{"formula": "SnSeS", "case": "(110) thin film, ~8 Å slab cut parallel to the {100} planes of the cubic parent structure", "xc": "DFT-PBE", "EA [eV]": 5.23}
{"formula": "WAlN2", "sg": "#156", "xc": "DFT-PBEsol", "lowest optical-branch frequency at the BZ center (negative for an imaginary mode) [cm-1]": 172.0}